| compound | case | theory | remark | change in adsorption energy relative to the clean surface (positive = weaker binding) [eV] |
|---|---|---|---|---|
| Rh(EtCp)(cod) adsorbed on Rh(211) precovered with 7.3 CO per nm² | 1.78 nm² cell, cod: 1,5-cyclooctadiene | rev-vdW-DF2 | this method missed its lab check on clean surfaces; an adsorbate's ring lies on the surface, and has nearly left its metal; an adsorbed state may be short-lived | 1.19 |